First-principles data

the Al2CS(11-20) surface (R3m, no. 160) (3.4 Å film) was studied in PBEsol, where its surface energy σ equals 0.79 J m-2.
Within PBE, the C2TaV(110) surface (P4/mmm, no. 123) (6.5 Å film) is found to have a surface energy σ of 1.39 J m-2.
The (001) surface of C54 TiSi2 (Fddd) (10.6 Å film) was studied in MS2 (remark: doubtful: it includes the strain energy of another functional's geometry), where its surface energy σ equals 2.12 J m-2.
the AsGaPTl(11-20) surface (R3m, no. 160) (8.3 Å film) was studied in SevenNet-l3i5 (machine-learned potential), where its surface energy σ equals 0.41 J m-2.
the Ge2Si2TaW(010) surface (Amm2, no. 38) (7.0 Å film) was studied in LDA (remark: doubtful: it includes the strain energy of another functional's geometry), where its surface energy σ equals 2.30 J m-2.
the CrSi6Ta2(001) surface (C222, no. 21) (19.4 Å film) was studied in MACE-MPA-0 (machine-learned potential), where its surface energy σ equals 1.93 J m-2.
The (001) surface of NaHg (Cmcm) (5.3 Å film) was studied in PBEsol+D3(BJ) (remark: doubtful: it includes the strain energy of another functional's geometry), where its surface energy σ equals 0.61 J m-2.
the BrCaPSr(110) surface (P4/mmm, no. 123) (12.3 Å film) was studied in r2SCAN (remark: doubtful: it includes the strain energy of another functional's geometry), where its surface energy σ equals 0.31 J m-2.